Simulation summary

At the PBEsol level, Ti3Co2Ag3 (P-62m) shows a bulk modulus of 156 GPa.